| crystal | symmetry | system | functional | remark | result |
|---|---|---|---|---|---|
| SiO2 on the (0001) and (000-1) surfaces of 4H-SiC | - | Si atom (bonded to 4 C at 1.88 to 1.89 Å; 6.4 Å into the 4H-SiC from the interface at the C face (000-1) of 4H-SiC) in a stack | r²SCAN ΔSCF on HSE06 geometries | atoms' shifts narrowly missed their lab check; one small model of the interface; the frozen core made Si's shifts 12% too large in test molecules | core-level Si 2p binding-energy shift (relative to the mean line inside the 4H-SiC) 0.03 eV |
| β-Si3N4(0001) with surface densities of 6.0 nm⁻² for NH2 and 6.0 nm⁻² for NH | - | band of the antisymmetric C-H stretch of CH3 bonded to N (the lower in wavenumber of 2 such; one mode per cell) at the reacting site after the step N-H* + SiMe2(NMe2)2 → N-SiMe(NMe2)2* + CH4, 1.5 nm² cell | r²SCAN+rVV10 | not checked against measurements; the product may have lower forms | infrared intensity (per cell, field normal to the surface) 10 km/mol |
| wurtzite zinc(II) oxide | P63mc, no. 186 | complex of a vacancy on the O sublattice and substitutional Cu on the Zn site (V_{O}–Cu_{Zn}), charge +2, spin 1/2, about Cs symmetry, nucleus: Zn with 4 O at 1.96 to 2.02 Å, 3.09 Å from the atom with the most spin, mean of 2 alike | PBEsol on HSE06 geometries | the isotropic part lacks core polarization | isotropic ⁶⁷Zn hyperfine coupling a -2.42 MHz; axial ⁶⁷Zn hyperfine coupling b (A∥ = a + 2b) -0.59 MHz |
| amorphous silicon nitride with excess silicon and 13 at.% incorporated H (SiN:H, simulated as Si52N56H16) | - | reaction Si-N + HF → Si-F + H-N of one molecule with one Si-N bond, at one 1.78 Å bond picked for a low transition state, with the attacked Si bonded to 3 N and 1 Si, and the leaving N to 3 Si at angles of 103° and 113° to the bond, before the molecule comes | r²SCAN+rVV10 | the glass is a bond-switching model | Bader charge of the attacked Si 2.72 e; Bader charge of the leaving N -2.29 e |
| gaseous PCl2(NCO) | - | name: dichloro(isocyanato)phosphine | ωB97M-V//ωB97X-D3(BJ) | not checked against measurements | vertical ionization energy 10.18 eV; adiabatic ionization energy 9.53 eV; adiabatic electron affinity 1.38 eV; anion vertical detachment energy 3.63 eV |
| gas-phase dissociative electron attachment e⁻ + Ag(MeCp) → Ag⁻ + MeCp | - | - | B2GP-PLYP-D3(BJ)//ωB97X-D3(BJ) | not checked against measurements | thermochemical threshold energy at 0 K 0.38 eV |
| otherwise H-covered Si(110) | - | band of the antisymmetric deformation of SiH3 bonded to Si (2 modes per cell) at the reacting site after the step Si2H6(g) → Si2H5* + H* (at two bonded surface atoms (bare Ge and bare Ge)), 1.3 nm² cell | rev-vdW-DF2 | not checked against measurements; the product may have lower forms | infrared intensity (per cell, field normal to the surface) 50 km/mol |
| an adatom of Li on free-standing monolayer 2H-MoSe2 | - | - | HSE06 | such sites, shapes and spins missed their lab check | net spin moment (charge +1) 0.0 μB; distance from the Li atom to its nearest neighbour, Se (charge +1) 2.51 Å; height of the Li atom above the sheet's outer atomic plane (charge +1) 1.59 Å; Bader charge of the Li atom (charge +1) 0.90 e; net spin moment (charge 0) 1 μB; distance from the Li atom to its nearest neighbour, Se (charge 0) 2.45 Å |
| gaseous Te(SiH3)Cl⁺ | - | doublet, cation of: chloro(silyl)tellurium | ωB97X-D3(BJ) | - | Hirshfeld charge on the Te atom 0.60 e; Hirshfeld charge on the silyl ligand 0.33 e; Hirshfeld charge on the Cl atom 0.07 e; Hirshfeld spin population on the Te atom 0.81; Hirshfeld spin population on the silyl ligand 0.05; Hirshfeld spin population on the Cl atom 0.14 |
| clean NiSi(010) slab (Miller indices referred to the Pnma cell with b shortest) | - | Si atom (in F3Si; bonded to 3 F, and to Si of the surface) of reacted SiF4 (split into F3Si (on Si) and F (on Si)), coverage 0.89 per nm² | r²SCAN ΔSCF on r²SCAN+rVV10 geometries | its lab check passed, but had no case like this; the thin slab distorts; the surface is metastable, as it has a lower form; other products may be lower | core-level Si 2p3/2 binding energy (from the Fermi level, calibrated to one measured line) 102.29 eV; core-level Si 2p3/2 binding-energy shift (relative to the substrate's own line) 2.73 eV; initial-state part of the Si 2p3/2 shift (relative to the substrate's own line) 0.97 eV; final-state (screening) part of the Si 2p3/2 shift (relative to the substrate's own line) 1.76 eV |
| amorphous Al2O3 with one added Sr atom | - | charge +2, mean over cells | r²SCAN | not checked against measurements; a learned potential made the glass; a lower path may be missing | barrier to migrate 10 Å from its lowest site 4.13 eV |
| pre-reaction complex of the gas-phase protolysis MoO2F2 + HCOOH → MoO2(HCOO)F + HF | - | singlet | ωB97X-D3(BJ) | - | H-F distance (bond that the reaction forms) 4.01 Å; H-F Mayer bond order (bond that the reaction forms) 0.00 |
| the gas-phase dissociative electron attachment e⁻ + Nb(NtBu)(NEt2) → Nb(NtBu)⁻ + NEt2 | - | - | ωB97M-V//ωB97X-D3(BJ) | not checked against measurements; a ground state's spin is unsure | thermochemical threshold energy at 0 K 2.38 eV |
| gas-phase negative ion formation via e⁻ + CHF2I → CF2I + H⁻ | - | - | PBE0-D3(BJ)//ωB97X-D3(BJ) | not checked against measurements | thermochemical threshold energy at 0 K 3.41 eV |
| MoAl4 | Cm, no. 8 | - | optB88-vdW//rev-vdW-DF2 | - | formation energy -0.26 eV/atom |
| adlayer of Me-amd on Ni-terminated δ-Ni2Si(100) (axes b < a < c) | - | 1.05 nm² cell, Me-amd: N,N'-dimethylacetamidinate | rev-vdW-DF2 | the surface itself rearranges; a forced packing, past saturation | work function (4.8 per nm²) 3.40 eV; mean Bader charge per adsorbate (4.8 per nm²) -0.62 e |
| Al(CH3)Cp adsorbed on Al/Co-terminated CoAl(110) | - | - | r²SCAN+rVV10//rev-vdW-DF2 | the same calculation in rev-vdW-DF2 missed its lab check; the slab's lower magnetic state isn't used | formation energy (against Al(s), CH4(g) and H2(g)) 3.94 eV |
| bare TiN(100) | - | MoOF4 adsorbed on a full inhibitor layer of acetic acid (bound by AcOH → C2H3O2* + ½ H2; 5.6 per nm²), less one molecule per cell,, 1.78 nm² cell | transition-state theory on rev-vdW-DF2//r²SCAN+rVV10 | not checked against measurements; with estimated vibrations | Arrhenius activation energy of molecular desorption (400 °C) 2.71 eV; log10 of the rate constant of molecular desorption in s⁻¹ (250 °C) -7.8; log10 of the rate constant of molecular desorption in s⁻¹ (400 °C) -1.9; log10 of the rate constant of molecular desorption in s⁻¹ (550 °C) 1.8 |
| the reaction MoH2Cp2* + H* → MoHCp2* + H2* on Mo(110) | - | - | harmonic transition-state theory on rev-vdW-DF2 | this method missed its lab check on barriers; only an estimate, as no saddle converged | log10 of the forward rate constant in s⁻¹ (200 °C, per site at unit coverages) -2.7; log10 of the forward rate constant in s⁻¹ (300 °C, per site at unit coverages) 0.4; log10 of the forward rate constant in s⁻¹ (400 °C, per site at unit coverages) 2.7; log10 of the backward rate constant in s⁻¹ (300 °C, per site at unit coverages) -8.7 |
| wurtzite AlN | P63mc | Co on Al's site, in its lowest form at each charge | DD-r²SCAN | not checked against measurements | lowest principal value of the elastic dipole (positive if it expands the crystal) (charge +1, Fermi level at the valence band top) -1.8 eV; middle principal value of the elastic dipole (positive if it expands the crystal) (charge +1, Fermi level at the valence band top) -1.8 eV; highest principal value of the elastic dipole (positive if it expands the crystal) (charge +1, Fermi level at the valence band top) 7.3 eV |
| monoclinic hafnia | - | substitutional In on the Hf site (In_{Hf}), net spin 2 μB at charge +1 and 1 μB at charge 0 | HSE06 | the same atoms are lower as another defect; the host also self-traps holes; such energies were too low in their lab check | vertical photoionization energy (hole release from charge +1) 1.55 eV |
| Cu2O(100) with 5.6 bridging OH/nm² (model of native copper oxide) | - | bis(cyclopentadienyl)cobalt adsorbed, 1.43 nm² cell | r²SCAN+rVV10 | - | change in the cell's dipole moment on adsorption (positive if its positive end points outward) 0.21 e Å; zero-point correction to the adsorption energy 0.03 eV; harmonic entropy of adsorption (250 °C, 1 bar) -170 J/(mol K) |
| bare Si(100), with buckled dimers (p(2×2)) versus methylated amorphous SiO2 (a model of SiOCH), with 2.8 Si-CH3 and 1.4 OH per nm² | - | initial uptake of B2H6 with no inhibitor, precursor at 10 Pa | transition-state theory on HSE06-D3(BJ)//r²SCAN+rVV10 (no better than guessing on published processes) | r2SCAN+rVV10 missed its lab check on sticking probabilities; first steps on ideal surfaces, not a film's selectivity; one patch of a glass that a learned potential made; the limits are for a further step that takes 1 s or no time; the slab may have a lower form; this approach missed its lab check on selectivity; uptake on bare Si may be too low | lower limit of log10 of the uptake rate on bare Si over that on SiOCH (400 °C) 6.9; lower limit of log10 of the uptake rate on bare Si over that on SiOCH (500 °C) 4.3; lower limit of log10 of the uptake rate on bare Si over that on SiOCH (600 °C) 2.3; upper limit of log10 of the uptake rate on bare Si over that on SiOCH (400 °C) 8.3; upper limit of log10 of the uptake rate on bare Si over that on SiOCH (500 °C) 7.1; upper limit of log10 of the uptake rate on bare Si over that on SiOCH (600 °C) 6.3 |
| amorphous oxide with a metal composition of In:Ga:Zn = 2:1:2 | - | Zn atom (with a share of the trapped electrons; neighbours O at 1.94, 2.01 and 2.03 Å; nearest metal In at 2.53 Å; 4.33 Å from the defect) at interstitial H (charge -1; as a hydroxyl; nearest metals Zn at 2.6 Å, In at 2.7 Å, In at 2.7 Å, Zn at 2.9 Å and In at 2.9 Å) | r²SCAN | a learned potential made the glass; it may ionize in a larger cell; metals trap two of the electrons, and in HSE06 such forms are almost never as stable as charge +1 | gain of s electrons in the atom's sphere (relative to the same atom without the defect) 0.08 |